Simulation summary

Task: estimate the r²SCAN result for Ru6Ga5Sn in Cmmm.
Answer: calculated density 10.60 g/cc, average nearest-neighbor distance 2.597 angstrom, lattice parameter along the a axis 4.294 angstrom, lattice parameter b 12.88 angstrom, length of lattice vector c 6.082 angstrom and average Ga-site bond length (first coordination sphere) 2.718 angstrom

Q: What does r²SCAN give for tetragonal Ti₂RuNi₂Si₅ in P4/mmm, tetragonal?
A: The calculated density is 5.940 g/cc, the average nearest-neighbor distance is 2.518 angstrom, the lattice parameter along the a axis is 2.841 angstrom, the length of lattice vector c is 15.74 angstrom and the average Si-site bond length (first coordination sphere) is 2.665 angstrom.

Q: What does r2SCAN+D3(BJ) give for TiN2O6F2 in P-3m1?
A: The calculated density is 2.949 g/cc, the average nearest-neighbor distance is 1.403 angstrom, the lattice parameter along the a axis is 4.884 angstrom, the length of lattice vector c is 5.720 angstrom and the mean N-site bond distance (CN = 4) is 1.363 angstrom.

Q: What does r²SCAN give for CaFeCoSiGe in P4mm?
A: The calculated density is 5.361 g/cc, the average nearest-neighbor distance is 2.467 angstrom, the lattice parameter along the a axis is 3.904 angstrom, the length of lattice vector c is 20.77 angstrom and the mean Fe-site bond distance (CN = 4) is 2.402 angstrom.

Q: What does r²SCAN give for PbHg4S5 in I4/mmm?
A: The calculated density is 8.746 g/cc, the average nearest-neighbor distance is 2.714 angstrom, the lattice parameter along the a axis is 4.013 angstrom and the mean Hg-site bond distance (CN = 6) is 2.802 angstrom.

Q: What does r²SCAN give for monoclinic Ge₆S₂SeTe₃ in C2/m, monoclinic?
A: The calculated density is 5.688 g/cc, the average nearest-neighbor distance is 2.797 angstrom, the lattice parameter along the a axis is 7.022 angstrom, the lattice parameter b is 12.15 angstrom, the length of lattice vector c is 6.981 angstrom and the β (conventional cell) is 109.6 deg.

Task: estimate the HSE06+D3 result for Kr in Fm-3m.
Answer: calculated density 2.489 g/cc, average nearest-neighbor distance 4.292 angstrom, lattice parameter along the a axis 6.070 angstrom and mean Kr-site bond distance (CN = 12) 4.292 angstrom
Experiment gives Kr (Fm-3m) a = 5.81 Å (fcc, below -157.39 C). Experiment gives Kr (fcc, Fm-3m) a density of 3.093 g/cm³ (0 K).

Q: What does r²SCAN give for rhombohedral PbSnHg₂Se₄ in R3m, rhombohedral?
A: The calculated density is 8.367 g/cc, the average nearest-neighbor distance is 2.929 angstrom, the lattice parameter along the a axis is 4.195 angstrom, the length of lattice vector c is 40.74 angstrom and the mean Hg-site bond distance (CN = 6) is 2.915 angstrom.